DFT results

compound & space group & theory & result \\
\hline
GeI6Na2Sr & R3 & r2SCAN+rVV10 & ΔHf -1.2 eV atom⁻¹ \\
AuCsS2Zn & Cmme & r2SCAN+rVV10 & theoretical min. direct gap 2.20 eV; theoretical electronic band gap Eg with SOC included 1.96 eV \\
LaP4Pd6 & P-6m2 & r²SCAN & Drude plasma frequency 3.15 eV; square root of the mean-square Fermi velocity 3.94 ×10⁵ m/s; resistivity–mean free path product (ρλ) 20.8 ×10⁻¹⁶ Ω m²; plasma frequency along the direction where it is lowest 2.74 eV; ωp,max 3.84 eV; ρλ along the most favorable axis 14.7 ×10⁻¹⁶ Ω m² \\
Mg14SbSi & P-6m2 & r²SCAN & volume per atom 22 A^3/atom \\
GeNi6V & P4/mmm & r²SCAN & ΔHf -0.2 eV atom⁻¹ \\
HfS8V4 & P6_3/mmc & r²SCAN & electron band mass 3.50 m0 \\
Sc2Te6Tl3U & C2/m & r2SCAN+rVV10 shifted to the HSE06 gap & n(589 nm) at 8° from the a axis 3.64; index of refraction at 5° to the b-axis for a wavelength of 589 nm 3.65; refractive index (589 nm, nearly ⊥ ab plane) 4.00 \\
C7H12INO & P-1 & r2SCAN+SOC & spin-orbit-induced spin splitting in the valence band 0.00 meV; valence-band spin-splitting coefficient α 0.00 eV Å; spin-orbit-induced spin splitting in the conduction band 0.00 meV; spin-splitting strength α in the conduction band 0.00 eV Å \\
Bi6In12Sr & R-3 & r2SCAN+rVV10 & EFG Vzz (Sr) -1.90 ×10²¹ V/m²; EFG asymmetry parameter η at the Sr site 0.00; Sr quadrupolar coupling magnitude 14.0 MHz; highest pure quadrupole resonance frequency of strontium 2.33 MHz; EFG Vzz (Bi) 26.3 ×10²¹ V/m²; EFG asymmetry parameter η at the Bi site 0.49 \\
B4ThV & Cmmm & r²SCAN & highest spin moment in any atom-centred sphere 0.99 Bohr magnetons \\
Mg3O4V & Cmmm & r2SCAN+U & C44 126 GPa; C55 131 GPa; C66 126 GPa \\
Ag3F7In & Cm & r²SCAN & charge-current spin polarization Pj -100 % \\
Al3C4Zr2 & P6_3/mmc & r²SCAN & EFG Vzz (Zr) -0.23 ×10²¹ V/m²; EFG asymmetry parameter η at the Zr site 0.00; Zr quadrupolar coupling magnitude 0.963 MHz; highest pure quadrupole resonance frequency of zirconium 0.289 MHz \\
Zn2FeTeO6 & P1 & r2SCAN+U & splitting between the top valence band and the next same-spin band 1.09 eV \\
CoFeSi2Y2 & P-4m2 & r²SCAN & Y 4d projected DOS at the Fermi level (states/eV per Y atom) 0.68; Fe 3d projected DOS at the Fermi level (states/eV per Fe atom) 0.76; Co 3d projected DOS at the Fermi level (states/eV per Co atom) 0.29; Si 3p projected DOS at the Fermi level (states/eV per Si atom) 0.19 \\
IrMg2Sc & Cmcm & r²SCAN & EFG Vzz (Sc) 5.92 ×10²¹ V/m²; EFG asymmetry parameter η at the Sc site 0.67; Sc quadrupolar coupling magnitude 31.5 MHz; highest pure quadrupole resonance frequency of scandium 6.44 MHz; EFG Vzz (Mg) -1.79 ×10²¹ V/m²; EFG asymmetry parameter η at the Mg site 0.91 \\